- KAgCO<sub>3</sub> in Pcca, No. 54: HSE06 hybrid DFT calculated minimum vertical gap between the valence and conduction bands 3.89 eV, bandgap calculated with spin–orbit coupling (SOC) 3.77 eV